Calculated properties

## interstitial Cu at the Σ5 (310)[001] symmetric tilt grain boundary in rock-salt TiN, site of lowest segregation energy, one solute atom per 0.57 nm²
DFT (r2SCAN) results
solute-to-nearest-N distance for the Cu solute: 1.84 Å
solute-to-nearest-Ti distance for the Cu solute: 2.33 Å
Bader partial charge of the Cu impurity atom: 0.13 e
V_Vor(Cu solute): 10.3 Å3